DFT results

We ran r²SCAN+rVV10 on Bi3LaO12Ti3 [Pc, #7] and found that its mass per unit volume is 7.64 g cm⁻³, its formation energy ΔE_cp relative to the most competing phases is -3 meV/atom and its atomization energy per atom is 5.92 eV per atom.
We ran DFT (r2SCAN) on a (110) slab of Al16Fe7Ti6 [Fm-3m, #225] and found that its surface energy is 1.9 J/m².
When BaFe12O19 [P63/mmc] is calculated with r²SCAN+U, the ΔG_OH* is 1.45 eV, the OER overpotential is 0.84 V and the free energy change from *OH to *O is 2.07 eV.
We ran r²SCAN, against HSE06's band edges on a sodium-on-aluminum substitution in Al2O5Sr2 [Ima2, #46] and found that its energy separation between the deepest defect level and the nearest band edge is 1.61 eV.
We ran DFT (LDA) on Hf2ZrN2 [R-3m] and found that its net spin moment is 0.0 Bohr magnetons per atom.
When O4SnTi [Pmn2_1, #31] is calculated with DFT (r2SCAN), the formation energy is -2.6 eV per atom.
When the (0001) surface of Pd3Tl2Se2 [R-3m] is calculated with DFT (r2SCAN), the surface energy is 0.3 J/m².
We ran the study of a defect (r²SCAN, against HSE06's band edges, with one trapped carrier's self-interaction removed) on a cesium-on-calcium substitution in Ca2MgO3 [P-3m1, #164] and found that its E_form (mid-gap Fermi level, growth conditions favoring the defect) is 2.67 eV and its E_form (lowest-energy defect site, midgap E_F, growth conditions favouring the defect) is 2.67 eV.
We ran r²SCAN, against HSE06's band edges on a tantalum-on-tungsten substitution in Wadsley–Roth Nb12O33W and found that its donor energy level below the bottom of the conduction band is 2.09 eV, its E_A − E_V is 1.35 eV and its energy separation between the deepest defect level and the nearest band edge is 1.35 eV.
When an interstitial silver atom in LaNb7O12 [P2_1/c, #14] is calculated with the study of a defect in HSE06 (with r²SCAN's lattice and size correction), the HSE06 donor ionization energy is 0.42 eV, the defect acceptor charge transition level (CTL) relative to E_V from the HSE06 hybrid functional is 0.81 eV and the distance of the deepest charge transition level from the closer band edge, calculated with HSE06 is 0.42 eV.
When B2ClLaO4 [P-1, #2] is calculated with r²SCAN+rVV10, the modulus of rigidity is 39 GPa and the Young's modulus is 101 GPa.
When Ag5Mg6Pt [Cmmm, #65] is calculated with DFT (r2SCAN), the volume is 18 Å3/atom.
When a neutral selenium monovacancy in AsSc4Se4 [I4/m, #87] is calculated with DFT (r2SCAN), the M_tot(with vacancy) − M_tot(pristine) is 0.00 μ_B.
We ran DFT (r2SCAN) on NbTaTi [Fmm2, #42] and found that its modulus of rigidity is 38 GPa and its Young's modulus is 104 GPa.
We ran r²SCAN+rVV10 on As3Be3Y [R-3, #148] and found that its net spin moment is 0.0 Bohr magnetons per atom.
We ran DFT-PBEsol on Hf4MgN5 [I4/m, #87] and found that its formation energy is -1.8 eV per atom.
We ran DFT (r2SCAN) on LaSiTa [P4/nmm, #129] and found that its modulus of rigidity is 41 GPa and its Young's modulus is 104 GPa.
We ran DFT (r2SCAN) on a (102) slab of GeSe12Si2Zn6 [I-42m, #121] (remark: perhaps lowered by a distortion) and found that its surface energy is 0.4 J/m².
We ran r²SCAN+rVV10 on a (011) slab of beta-LaS3Yb and found that its workfunction is 6.2 eV.
We ran hybrid DFT (HSE06) on Al3LaO7Sr [Cmm2, #35] and found that its computed energy gap is 6.1 eV.
When a (0001) slab of Ga2MgTe4 [P-3m1, #164] is calculated with r²SCAN+rVV10, the VBM depth below vacuum is 4.7 eV.
We ran DFT (r2SCAN) on a (110) slab of AlFe2Ga [Pmmm, #47] and found that its surface energy is 1.7 J/m².
We ran DFT (r2SCAN) on tetragonal AgGaS2 and found that its mass per unit volume is 4.66 g cm⁻³, its formation energy ΔE_cp relative to the most competing phases is -71 meV/atom and its atomization energy per atom is 3.54 eV per atom. Experiment gives it a density of 4.72 g/cm³ (chalcopyrite, X-ray).
When In9NSb8 [P1, #1] is calculated with hybrid DFT (HSE06), the computed energy gap is 0.0 eV.